Ba$_{2}$Cd$_{2}$BiAsF$_{2}$ (space group P4mm, No. 99) (m/n superlattice, m = 1, n = 1) was studied in PET-MAD-S 1.6 (machine-learned potential), where its cell volume per atom equals 25.2 Å³ per atom. Within MACE-MPA-0 (machine-learned potential), Ru$_{2}$NiPtGeSi$_{3}$ (space group Pm, No. 6) (m/n superlattice, m = 1, n = 1) is found to have an isotropic shear modulus μ (Hill approximation) of 78.83 GPa, a Hill-averaged Young's modulus of 204.8 GPa, a max. Γ phonon freq. (computed cell) of 364.3 cm^-1, a Voigt-Reuss-Hill Poisson ratio ν$_{VRH}$ of 0.299, a polycrystalline longitudinal elastic wave velocity v$_{l}$ of 5.521 km/s and a S-wave velocity of the polycrystalline material of 2.958 km/s. KLiTaNbO$_{6}$ (space group R3, No. 146) (m/n superlattice, m = 2, n = 2) was studied in PBEsol, where its E$_{f}$ equals -2.63 eV atom⁻¹. Fe$_{4}$CoCuNi$_{2}$ (space group P4/mmm, No. 123) (m/n superlattice, m = 2, n = 2) was studied in MACE-MPA-0 (machine-learned potential), where its cell volume per atom equals 11.6 Å³ per atom. TiPtSe$_{2}$Te$_{2}$ (space group P3m1, No. 156) (m/n superlattice, m = 1, n = 1) was studied in PET-MAD-S 1.6 (machine-learned potential), where its compression modulus equals 32 GPa. BaSrZrSnO$_{6}$ (space group Pmm2, No. 25) (m/n superlattice, m = 2, n = 2) was studied in PBE0@PBE, where its calculated band gap equals 4.63 eV. Within LDA, a sheet of SnS2 (two layers, turned 180°, S over S) is found to have a CBM depth below vacuum of 5.60 eV. TiNbRu2Al4 (space group P-4m2) was studied in PBEsol, where its calculated band gap equals 0.00 eV. Within r2SCAN+rVV10, HfTiGe2 (space group Amm2) (remark: doubtful) is found to have a density of states within about 0.4 eV of the Fermi energy of 0.438 states/eV per atom. Cs$_{2}$SnPbCl$_{6}$ (space group P4/mmm, No. 123) (m/n superlattice, m = 1, n = 1) was studied in PBEsol, where its hole eff. mass (directional harmonic avg.) equals 0.117 m₀. In$_{2}$GaAlSb$_{4}$ (space group P$\bar{4}$m2, No. 115) was studied in MS2 (remark: doubtful: it includes the strain energy of another functional's geometry), where its E$_{f}$ equals -0.11 eV atom⁻¹. CdHgZn$_{2}$S$_{2}$Se$_{2}$ (space group P3m1, No. 156) (m/n superlattice, m = 3, n = 3) was studied in PBEsol, where its E$_{f}$ equals -0.54 eV atom⁻¹. GdLaO$_{3}$ (space group P3m1, No. 156) was studied in SevenNet-l3i5 (machine-learned potential), where its E$_{f}$ equals -3.43 eV atom⁻¹. Within optB86b-vdW, a two-dimensional crystal of InTe (indium monotelluride) (2L, parallel orientation, Te eclipsing Te) (remark: doubtful: it includes the strain energy of another functional's geometry) is found to have an interlayer binding energy E$_{b}$ of the two sheets of 0.176 J m⁻². Within rSCAN, Cu (copper) is found to have a density of states within about 0.4 eV of the Fermi energy of 0.279 states/eV per atom. Within HSE06@PBE, a two-dimensional crystal of SnSe$_{2}$ (tin(IV) selenide) (2L, parallel orientation, Se eclipsing Se) is found to have an ionization energy of 6.44 eV. Within r2SCAN, orthorhombic AlGa2InSb4 (space group P222_1) (superlattice period 2 + 2) is found to have a cell volume per atom of 24.5 Å³ per atom. AuCuSn (space group I4/mmm) was studied in MACE-MPA-0 (machine-learned potential), where its E$_{f}$ equals -0.09 eV atom⁻¹. A sheet of CdCl2 (two layers, turned 180°, Cl over a deeper Cl) was studied in PBE+D3, where its calculated band gap equals 3.70 eV. Within LDA, ZrTiSe2S2 (space group P3m1) (4 + 4 superlattice) is found to have a density of states within about 0.4 eV of the Fermi energy of 0.248 states/eV per atom. Within LDA, WSiC$_{2}$ (space group P6$_{3}$mc, No. 186) is found to have a D$_{calc}$ of 8.665 g/cm3, a nearest-neighbor distance averaged over all atoms of 1.915 Å, an a-axis length of 3.068 Å, a lattice constant c of 11.09 Å and an average bond length from W to its 4 closest atoms of 2.029 Å. Within RPBE, VSnSe$_{2}$S$_{2}$ (space group P3m1, No. 156) (m/n superlattice, m = 2, n = 2) is found to have a magnetic moment per atom of 0.17 μ_B/atom. Within PET-OMAD-S (machine-learned potential), Al$_{4}$P$_{3}$N (space group Amm2, No. 38) is found to have a compression modulus of 95 GPa. In$_{2}$AlGaO$_{6}$ (space group R3, No. 146) (m/n superlattice, m = 1, n = 1) was studied in PBE, where its cell volume per atom equals 11.0 Å³ per atom.